Simulation summary

monoclinic Ni₅Ta [C2/m, No. 12], (110) facet, 12.8 Å film by PBEsol -> computed band gap 0.0 eV